K2NaGaP2 (Ibam), (010) surface, ending in K over P, from the bulk band edges by r²SCAN+rVV10 -> electron affinity 0.43 eV
GdTaxNb1−xO4 (x = 0.625) (C2/c), random substitutional alloy by r2SCAN -> average magnitude of the local Gd spin moment (atomic spheres) 6.88 μB